[rev-vdW-DF2//r²SCAN+rVV10] pristine Cu(111), HfCl4 adsorbed on a full inhibitor layer of 1,2-ethanedithiol (bound by ethanedithiol → C2H5S2* + ½ H2; 6.1 per nm²), less one molecule per cell,, surface cell area 1.48 nm² (remark: not checked against measurements; the reference layer relaxed to a lower form): energy of molecular adsorption, with negative values meaning bound = -1.10 eV
[transition-state theory on r²SCAN+rVV10] amorphous HfO2 slab terminated by 6.7 F per nm², methoxo(methyl)bis(methylcyclopentadienyl)hafnium adsorbed, surface cell area 1.19 nm² (remark: not checked against measurements; one patch of a glass that a learned potential made; the slab has a lower form): Arrhenius activation energy for molecular desorption (250 °C) = 1.87 eV, log10 of the pre-exponential factor for molecular desorption in s⁻¹ at 250 °C = 20.6, log10(k_des/s⁻¹) for molecular desorption at 150 °C = -1.7, log10(k_des/s⁻¹) for molecular desorption at 250 °C = 2.6, log10(k_des/s⁻¹) for molecular desorption at 350 °C = 5.4, log10(k_des/s⁻¹) for molecular desorption at 450 °C = 7.5
[optB88-vdW//r²SCAN+rVV10] pristine W(110), (diisopropylamino)silane adsorbed on a full inhibitor layer of butanethiol (bound by BuSH → C4H9S* + ½ H2; 6.1 per nm²), less one molecule per cell,, surface cell area 1.48 nm² (remark: not checked against measurements; the reference layer relaxed to a lower form): energy of molecular adsorption, with negative values meaning bound = -0.69 eV
[transition-state theory on rev-vdW-DF2//r²SCAN+rVV10] H-terminated 4H-SiC(0001) (one H per surface Si atom), reaction Si-H* + Ru(PhEt)(Et-chd) → Si-Ru(Et-chd)(PhEt·H)* (Ru(PhEt)(Et-chd) = (1-ethyl-1,4-cyclohexadiene)(ethylbenzene)ruthenium), 0.98 nm² surface unit cell, gas-phase pressure of 10 Pa (remark: this method missed its lab check on sticking probabilities; a higher saddle may lie on the way; a lower path may exist; crowded by its periodic images; on the hexagonally stacked one of this polytype's two terraces; with estimated vibrations): log10 of the rate constant from the adsorbed state in s⁻¹ at 250 °C = -10.3
[HSE06-D3(BJ)//r²SCAN+rVV10] AlN(0001), with NH2 on three in four of the top Al atoms and NH3 on the rest, carrying the product of Mo(MeCp)(CO)2(NO) → Mo(MeCp)(CO)(NO)* + CO, reaction Mo(MeCp)(CO)(NO)* + H2 → MoH(CO)(NO)* + MeCpH, surface cell area 1.00 nm² (remark: not checked against measurements; the adsorbed and transition states count from slightly different forms of the surface; the polar slab has an unscreened field; the reference surface relaxed to a lower form): activation energy from the adsorbed state = 1.46 eV
[transition-state theory on r²SCAN+rVV10] OH-terminated amorphous SiO2 (4.1 OH nm⁻²), reaction O-[C3H9Si]* + Ir(MeCp)(chd) → O-Ir(chd)* + [C3H9Si]MeCp (Ir(MeCp)(chd) = (1,3-cyclohexadiene)(methylcyclopentadienyl)iridium) at a full inhibitor layer of (dimethylamino)trimethylsilane (bound by SiMe3(NMe2) + H* → SiC3H9* + C2H7N; 2.8 per nm²), less one molecule per cell,, 1.45 nm² surface unit cell, gas-phase pressure of 10 Pa (remark: not checked against measurements; from a constrained structure, not a true saddle; one patch of a glass that a learned potential made; the slab has a lower form; with estimated vibrations): log10(A / s⁻¹) for the reaction from the adsorbed state at 250 °C = 12.7, log10 of the rate constant from the adsorbed state in s⁻¹ at 250 °C = -19.8
[transition-state theory on r²SCAN+rVV10] TiN (100), bare, bis(ethylcyclopentadienyl)ruthenium adsorbed on a full inhibitor layer of ethanethiol (bound by EtSH → C2H5S* + ½ H2; 5.0 per nm²), less one molecule per cell,, 1.78 nm² surface unit cell, gas-phase pressure of 10 Pa (remark: not checked against measurements; with estimated vibrations): log10 of the fractional coverage of physisorbed or chemisorbed intact molecules in equilibrium with the gas at 250 °C, not counting reactions = -5.8
[transition-state theory on optB88-vdW//r²SCAN+rVV10] a-MoO3 surface (4.1 OH nm⁻²) representing the native oxide of molybdenum, reaction [C6H6N]* + Ru(tmm)(CO)3 → [C6H6N]Ru(tmm)(CO)2* + CO (Ru(tmm)(CO)3 = tricarbonyl(trimethylenemethane)ruthenium) at a full inhibitor layer of aniline (bound by aniline + OH* → C6H6N* + H2O; 2.7 per nm²), less one molecule per cell,, 1.46 nm² surface unit cell, gas-phase pressure of 10 Pa (remark: not checked against measurements; a structure isn't fully relaxed; from a constrained structure, not a true saddle; one patch of a glass that a learned potential made; with estimated vibrations): log10 of the rate constant from the adsorbed state in s⁻¹ at 250 °C = -9.9
[RPBE//r²SCAN+rVV10] H-covered Ru(0001) (1 ML, fcc sites), reaction Hf(MeCp)2Me(OMe) → C14H19HfO* + H* (by C-H scission; Hf(MeCp)2Me(OMe) = methoxo(methyl)bis(methylcyclopentadienyl)hafnium), surface cell area 1.01 nm² (remark: r2SCAN+rVV10 missed its lab check on barriers): transition-state energy referenced to the reactants at infinite separation = 2.41 eV
[r²SCAN+rVV10] Si(100)-(2×1), with one OH and one H on each dimer, and every OH on the same side of the row, reaction O-H* + MoOCl4 → O-MoOCl3* + HCl, 1.18 nm² cell (remark: other bonds change too): interatomic distance across the newly formed Mo–O bond in the relaxed product = 1.89 Å
[transition-state theory on HSE06-D3(BJ)//r²SCAN+rVV10] OH-terminated amorphous Al2O3 (7.2 OH nm⁻²), (cyclopentadienyl)indium adsorbed on a full inhibitor layer of (dimethylamino)trimethylsilane (bound by SiMe3(NMe2) + H* → SiC3H9* + C2H7N; 2.7 per nm²), 1.11 nm² surface unit cell, gas-phase pressure of 10 Pa (remark: not checked against measurements; one patch of a glass that a learned potential made; the slab has a lower form; with estimated vibrations): log10 of the fractional coverage of physisorbed or chemisorbed intact molecules in equilibrium with the gas at 250 °C, not counting reactions = -6.6
[transition-state theory on HSE06-D3(BJ)//r²SCAN+rVV10] amorphous WO3, OH coverage 4.1 nm⁻² (native WOx model), reaction [C4H9O3P]H* + HfCl4 → [C4H9O3P]HfCl3* + HCl at a full inhibitor layer of butylphosphonic acid (bound by BuPO3H2 + OH* → PC4H10O3* + H2O; 1.4 per nm²), less one molecule per cell,, 1.46 nm² surface unit cell, gas-phase pressure of 10 Pa (remark: not checked against measurements; one patch of a glass that a learned potential made; with estimated vibrations): Arrhenius activation energy at 250 °C, relative to the adsorbed state = 0.34 eV, log10 of the rate constant from the adsorbed state in s⁻¹ at 250 °C = 9.8, common logarithm of the rate coefficient for the reverse process (per second) at 250 °C = 11.9, log10 of the reaction probability at 250 °C = 0.0